Computed values

According to DFT-r2SCAN, Ga on Si's site next to interstitial C in 4H-SiC [P63mc] (in its lowest form at each charge) (remark: not checked against measurements) has a lowest principal elastic dipole moment at charge -1 and EF = Ev (positive sign: defect expands the lattice) of 12.9 eV, a middle of the three eigenvalues of the elastic dipole P, charge state q = -1, Fermi level pinned at the VBM, P > 0 for expansion of 21.2 eV and a largest elastic dipole eigenvalue at charge -1, Fermi energy at the valence-band maximum (positive if the lattice expands) of 30.3 eV.